Calculated properties

non-crystalline InGaZnO<sub>4</sub>, O atom (bonded to 2 Ga and 1 Zn; 3.03 Å from the defect) at an O vacancy (charge 0; the missing O was bonded to 1 In, 2 Ga and 1 Zn; nearest metals Ga at 1.5 Å, Ga at 1.7 Å, Zn at 2.2 Å, In at 2.4 Å and Ga at 3.5 Å) by r2SCAN meta-GGA (remark: not checked against measurements; a learned potential made the glass; with the core hole its sign may differ) -> initial-state O 1s binding-energy shift (relative to its element's mean in the defect-free film) -0.29 eV, initial-state O 1s binding-energy shift (relative to the same atom without the defect) -0.14 eV